Ru (P63/mmc), Mn-Mn pair (Mn on Ru's site), 96-site supercell, 3.78 Å apart, on lattice sites 3.79 Å apart, sharing 4 host neighbours, parallel moments / r²SCAN / relaxation volume difference ΔΩ$_{rel}$ (pair minus sum of isolated defects) 0.0 Å³ / largest shift in position of any host atom 0.01 angstrom / Bader charge on Mn 0.68 e / shortest Mn-Ru interatomic distance 2.64 angstrom / Mn off-site displacement 0.00 angstrom